1. CSc₃Si [#127]: r²SCAN net magnetic moment μ 0.00 μ_B/atom